{"compound": "Au₂CuF₈", "space_group": "P1̄, No. 2", "method": "r2SCAN+U+rVV10", "quadrupole coupling size (Au) [MHz]": 401, "highest NQR line (Au) [MHz]": 201}
{"compound": "Ir₂LaP", "space_group": "P6₂22, No. 180", "method": "DFT-r2SCAN", "quadrupole coupling size (Ir) [MHz]": 592, "highest NQR line (Ir) [MHz]": 302}
{"compound": "Zn₄IrNiLa₂", "space_group": "Amm2, No. 38", "method": "DFT-r2SCAN", "quadrupole coupling size (Ir) [MHz]": 737, "highest NQR line (Ir) [MHz]": 401}
{"compound": "In₄Au₂Sr", "space_group": "Cmmm, No. 65", "method": "DFT-r2SCAN", "quadrupole coupling size (Au) [MHz]": 267, "highest NQR line (Au) [MHz]": 133}
{"compound": "MgHgO2", "space_group": "R-3m", "method": "DFT-r2SCAN", "quadrupole coupling size (Hg) [MHz]": 737, "highest NQR line (Hg) [MHz]": 368}
{"compound": "IrVTi₂", "space_group": "Ama2, No. 40", "method": "DFT-r2SCAN", "quadrupole coupling size (Ir) [MHz]": 75.4, "highest NQR line (Ir) [MHz]": 39.2}
{"compound": "Y2NiAu", "space_group": "P21/m", "method": "DFT-r2SCAN", "quadrupole coupling size (Au) [MHz]": 263, "highest NQR line (Au) [MHz]": 140}
{"compound": "Ti2Fe2IrPdAl2", "space_group": "P-4m2", "method": "DFT-r2SCAN", "quadrupole coupling size (Ir) [MHz]": 46.2, "highest NQR line (Ir) [MHz]": 23.7}
{"compound": "ScHgCsCl₆", "space_group": "P312, No. 149", "method": "r2SCAN+rVV10", "quadrupole coupling size (Hg) [MHz]": 19.3, "highest NQR line (Hg) [MHz]": 9.63}
{"compound": "VRh6Ir2", "space_group": "C2/m", "method": "DFT-r2SCAN", "quadrupole coupling size (Ir) [MHz]": 77.0, "highest NQR line (Ir) [MHz]": 39.4}
{"compound": "Os₂RbCs₃O₈", "space_group": "P3̄m1, No. 164", "method": "DFT-r2SCAN", "quadrupole coupling size (Os) [MHz]": 43.3, "highest NQR line (Os) [MHz]": 21.7}
{"compound": "Ir₂La₃", "space_group": "R3̄c, No. 167", "method": "DFT-r2SCAN", "quadrupole coupling size (Ir) [MHz]": 221, "highest NQR line (Ir) [MHz]": 110}
{"compound": "LaAu2Al3", "space_group": "P6/mmm", "method": "DFT-r2SCAN", "quadrupole coupling size (Au) [MHz]": 234, "highest NQR line (Au) [MHz]": 117}
{"compound": "Ni2AuGa", "space_group": "P4/mmm", "method": "DFT-r2SCAN", "quadrupole coupling size (Au) [MHz]": 219, "highest NQR line (Au) [MHz]": 110}
{"compound": "IrMgP", "space_group": "Pnma, No. 62", "method": "DFT-r2SCAN", "quadrupole coupling size (Ir) [MHz]": 282, "highest NQR line (Ir) [MHz]": 162}
{"compound": "Zr3IrAl3Si2", "space_group": "P-62m", "method": "DFT-r2SCAN", "quadrupole coupling size (Ir) [MHz]": 17.8, "highest NQR line (Ir) [MHz]": 8.88}
{"compound": "ZnAuMg", "space_group": "I4mm, No. 107", "method": "DFT-r2SCAN", "quadrupole coupling size (Au) [MHz]": 207, "highest NQR line (Au) [MHz]": 104}
{"compound": "Zn₃Ca₃Ba", "space_group": "R3̄m, No. 166", "method": "DFT-r2SCAN", "quadrupole coupling size (Ca) [MHz]": 1.43, "highest NQR line (Ca) [MHz]": 0.291, "field gradient Vzz (Zn) [×10²¹ V/m²]": 1.87, "field gradient's asymmetry (Zn)": 0.96, "quadrupole coupling size (Zn) [MHz]": 5.53, "highest NQR line (Zn) [MHz]": 1.47}
{"compound": "Fe2PtAu", "space_group": "Pmmm", "method": "DFT-r2SCAN", "quadrupole coupling size (Au) [MHz]": 109, "highest NQR line (Au) [MHz]": 57.0}
{"compound": "Mg2Ir2Al", "space_group": "P4/mbm", "method": "DFT-r2SCAN", "quadrupole coupling size (Ir) [MHz]": 180, "highest NQR line (Ir) [MHz]": 90.8}
{"compound": "Rh₂CaBaSi₂", "space_group": "P4mm, No. 99", "method": "r2SCAN+rVV10", "quadrupole coupling size (Ca) [MHz]": 0.758, "highest NQR line (Ca) [MHz]": 0.162, "field gradient Vzz (Rh) [×10²¹ V/m²]": 1.79, "field gradient's asymmetry (Rh)": 0.10}
{"compound": "IrRuGdSi₂", "space_group": "I4̄m2, No. 119", "method": "DFT-r2SCAN", "quadrupole coupling size (Ru) [MHz]": 15.2, "highest NQR line (Ru) [MHz]": 4.55, "field gradient Vzz (Ir) [×10²¹ V/m²]": 10.4, "field gradient's asymmetry (Ir)": 0.00, "quadrupole coupling size (Ir) [MHz]": 205, "highest NQR line (Ir) [MHz]": 102}
{"compound": "PbAuLa", "space_group": "P6₃/mmc, No. 194", "method": "DFT-r2SCAN", "quadrupole coupling size (Au) [MHz]": 346, "highest NQR line (Au) [MHz]": 173}
{"compound": "Ca2Ir2Ga", "space_group": "C2/c", "method": "DFT-r2SCAN", "quadrupole coupling size (Ir) [MHz]": 573, "highest NQR line (Ir) [MHz]": 293}
{"compound": "Au₂Mg₉Sr", "space_group": "I4₁/amd, No. 141", "method": "DFT-r2SCAN", "quadrupole coupling size (Au) [MHz]": 119, "highest NQR line (Au) [MHz]": 63.1}
{"compound": "Cd₂HgMgS₄", "space_group": "I4̄2m, No. 121", "method": "r2SCAN+rVV10", "quadrupole coupling size (Hg) [MHz]": 27.7, "highest NQR line (Hg) [MHz]": 13.8}
{"compound": "LaAu3In7", "space_group": "R-3c", "method": "DFT-r2SCAN", "quadrupole coupling size (Au) [MHz]": 120, "highest NQR line (Au) [MHz]": 61.7}
{"compound": "SrHgBe2F8", "space_group": "C2/m", "method": "DFT-r2SCAN", "quadrupole coupling size (Hg) [MHz]": 189, "highest NQR line (Hg) [MHz]": 101}
{"compound": "Al₂PdIrSr", "space_group": "P4/nmm, No. 129", "method": "DFT-r2SCAN", "quadrupole coupling size (Ir) [MHz]": 220, "highest NQR line (Ir) [MHz]": 110}
{"compound": "CoEu₂BaO₅", "space_group": "Immm, No. 71", "method": "r2SCAN+U", "quadrupole coupling size (Co) [MHz]": 102, "highest NQR line (Co) [MHz]": 20.9}
{"compound": "SrLa2Ru", "space_group": "P-3m1", "method": "DFT-r2SCAN", "quadrupole coupling size (La) [MHz]": 25.8, "highest NQR line (La) [MHz]": 5.52, "field gradient Vzz (Ru) [×10²¹ V/m²]": -3.90, "field gradient's asymmetry (Ru)": 0.00, "quadrupole coupling size (Ru) [MHz]": 43.4, "highest NQR line (Ru) [MHz]": 13.0}
{"compound": "Au₂Ag₂CaBa", "space_group": "P3̄m1, No. 164", "method": "DFT-r2SCAN", "quadrupole coupling size (Au) [MHz]": 238, "highest NQR line (Au) [MHz]": 119}